DFT results

[r2SCAN+U, scaled to measurement] verneite (Na2Ca3Al2F14): r²SCAN+U emission energy Eem of Mn²⁺ = 2.40 eV
[r2SCAN+U, scaled to measurement] Cs3ZnF5 (I4/mcm): r²SCAN+U emission energy Eem of Mn²⁺ = 2.16 eV
[r2SCAN+U, scaled to measurement] PbCdBr4 (P2/c): r²SCAN+U emission energy Eem of Mn²⁺ = 1.93 eV
[r2SCAN+U, scaled to measurement] calcium scandium germanate garnet: r²SCAN+U emission energy Eem of Mn²⁺ = 2.20 eV